Q: What does rigid-ion Morse (force field) give for cotunnite-type ZrO2 in Pnma?
A: The energy difference ΔE with respect to the fluorite structure is 179.1 meV atom⁻¹.